First-principles data

tetragonal Ca3Ag4In (P4/mmm, tetragonal) by r²SCAN -> CIE L* 87, CIELAB a* (+ red, − green) -1, CIE 1976 b* coordinate 2, CIELAB chroma C* 2
MgCoGa (Pmmm) by r²SCAN -> CIE L* 78, CIELAB a* (+ red, − green) 1, CIE 1976 b* coordinate 9, CIELAB chroma C* 9
hexagonal Ti5GaSb3 (P6_3/mcm, hexagonal) by r²SCAN -> CIE L* 75, CIELAB a* (+ red, − green) 0.00, CIE 1976 b* coordinate 4, CIELAB chroma C* 4
hexagonal ZrPt3Al2 (P6_3/mmc, hexagonal) by r²SCAN -> CIE L* 70, CIELAB a* (+ red, − green) 1, CIE 1976 b* coordinate 2, CIELAB chroma C* 2
tetragonal YbPb (P4/mmm, tetragonal) by r²SCAN -> CIE L* 80, CIELAB a* (+ red, − green) 5, CIE 1976 b* coordinate 6, CIELAB chroma C* 8
tetragonal Y5Rh4Ir (P4/mmm, tetragonal) by r²SCAN -> CIE L* 73, CIELAB a* (+ red, − green) 6, CIE 1976 b* coordinate 18, CIELAB chroma C* 19
tetragonal LiAg5Cl8 (I-4, tetragonal) by r²SCAN -> CIE L* 28, CIELAB a* (+ red, − green) -2, CIE 1976 b* coordinate 2, CIELAB chroma C* 3
rhombohedral Au2InBi (R-3m, rhombohedral) by r²SCAN -> CIE L* 91, CIELAB a* (+ red, − green) 3, CIE 1976 b* coordinate 1, CIELAB chroma C* 3
rhombohedral SrAu5 (R32, rhombohedral) by r²SCAN -> CIE L* 83, CIELAB a* (+ red, − green) -2, CIE 1976 b* coordinate 15, CIELAB chroma C* 15
Al8BC5 (R-3m) by r²SCAN -> CIE L* 46, CIELAB a* (+ red, − green) -1, CIE 1976 b* coordinate -12, CIELAB chroma C* 12
V3Al (P4/mmm) by r²SCAN -> CIE L* 78, CIELAB a* (+ red, − green) 0.00, CIE 1976 b* coordinate 4, CIELAB chroma C* 4
La2Pd3Zn4Ga (P-4m2) by r²SCAN -> CIE L* 82, CIELAB a* (+ red, − green) 0.00, CIE 1976 b* coordinate 6, CIELAB chroma C* 6
tetragonal ZrTa3C4 (I4/mmm, tetragonal) by r²SCAN -> CIE L* 70, CIELAB a* (+ red, − green) 14, CIE 1976 b* coordinate 21, CIELAB chroma C* 25
orthorhombic NaBaAs2 (Pnma, orthorhombic) by r2SCAN+rVV10 -> CIE L* 60, CIELAB a* (+ red, − green) 0.00, CIE 1976 b* coordinate -9, CIELAB chroma C* 9
Y4BiTeSe2 (P2/m) by r2SCAN+rVV10 -> CIE L* 60, CIELAB a* (+ red, − green) 7, CIE 1976 b* coordinate 0.00, CIELAB chroma C* 7
orthorhombic Au4Zn3In (Pmma, orthorhombic) by r²SCAN -> CIE L* 90, CIELAB a* (+ red, − green) 0.00, CIE 1976 b* coordinate -2, CIELAB chroma C* 2